DFT results

ruthenium metal (P63/mmc), freestanding 2.99-nm-thick (0001)-oriented thin film, 14 atomic planes, ordered array of 7.9 H adatoms per nm² on the upper surface; DFT-r2SCAN (remark: not checked against measurements); energy of adsorption per hydrogen atom from 1/2 H2, negative when bound, neglecting zero-point vibrations: -0.65 eV
niobium arsenide (I41md), freestanding 0.68-nm-thick (112)-oriented thin film, 6 atomic planes, different top and bottom terminations (top: Nb), ordered array of 3.2 H adatoms per nm² on the upper surface; DFT-r2SCAN (remark: not checked against measurements; magnetic here, unlike the bulk, perhaps spuriously); energy of adsorption per hydrogen atom from 1/2 H2, negative when bound, neglecting zero-point vibrations: -0.86 eV